Calculated properties

Q: What does HSE06 on r2SCAN geometries give for an O vacancy (charge +1; the missing O was bonded to 1 In, 1 Ga and 1 Zn; nearest metals Zn at 1.7 Å, Ga at 2.1 Å, In at 2.5 Å, Ga at 3.2 Å and Ga at 3.5 Å) in InGaZnO$_{4}$ (amorphous, quench rate = 270 K/ps) (remark: not checked against measurements; a learned potential made the glass; this form is never the stable one in HSE06)?
A: The standard deviation of the complete electron paramagnetic resonance line shape from hyperfine coupling to indium, gallium and hydrogen nuclei is 45.7 mT, the standard deviation σ of the entire In, Ga and H hyperfine pattern in ESR after removing the nucleus with the largest contribution is 13.2 mT and the spin delocalization (participation ratio, fraction of the ~170-atom cell) is 0.047.